| Crystal | Space group | Method | Volume [Å³/atom] |
|---|---|---|---|
| Hg3ZnSe4 | R3m, No. 160 | Stillinger-Weber (force field) | 26.6 |
| InGa3P3Sb | P3m1, No. 156 | r²SCAN | 23.7 |